Calculations on Fe_Mo in ZrWMo₂S₈ [P6̄m2] (1/6 substitution) with r2SCAN meta-GGA (remark: doubtful: it includes the strain energy of another functional's geometry) yield a substitution energy of 3.37 eV.

With r2SCAN meta-GGA, we obtain for In_Mg in CaMgLaAg [P4mm] (1/8 substitution) a substitution energy of -1.11 eV.

With PET-OMat-S (machine-learned potential), we obtain for Au_Mg in Mg₂Cu₃P [P6₃/mmc] (1/12 substitution) a substitution energy of 0.08 eV.

Calculations on Sn_As in Ga₄P₂AsSb [P222₁] (1/4 substitution) with r2SCAN meta-GGA yield a substitution energy of 1.92 eV.

Calculations on Zn substituting for In (next to 4 Sb) in In5P2AsSb2 [F222] (1 in 15) with DFT (PBEsol) yield a substitution energy of 0.18 eV.

Calculations on Zr_Al (site 2 of 3) in FeAl₆ [Cmcm] (1/24 substitution) with vdW-DF-C09 (remark: doubtful: it includes the strain energy of another functional's geometry) yield a substitution energy of -0.43 eV.

Calculations on P_Sb in CdSb₂ [P3̄m1] (1/18 substitution) with PET-MAD-S 1.6 (machine-learned potential) yield a substitution energy of 0.38 eV.

Calculations on Zn_Fe (site 2 of 4) in Y₃TiFe₈ [Cm] (1/24 substitution) with r2SCAN meta-GGA (remark: doubtful) yield a substitution energy of -0.19 eV.